Compound	Symmetry	System	Method	Remark	Calculated smallest direct gap [eV]
CdMoO6Si	P312, No. 149	-	HSE06@PBE	-	3.977
ordered Sn0.5Ge0.5O	P4/nmm, No. 129	-	HSE06@PBE	-	2.675
GeSe	-	2D sheet, same cell size and shape as GeS	DFT-PBE	doubtful: it relaxed to a cell whose proportions differ from the given one's by over 8%	1.242
1T-HfS2	-	-	HSE03	-	2.470
Cd4PbS4Se	I-4m2, No. 119	-	HSEsol	-	1.850
MoSSe	-	2D sheet, in-plane εxx = εyy = +2%	optB86b-vdW	-	1.398
ordered KCd0.5Hg0.5Cl3	P4/mmm, No. 123	at a pressure of 4.5 GPa	r2SCAN+rVV10	-	2.704
Li2O6SbTa	R3, No. 146	-	DFT-PBEsol	-	3.522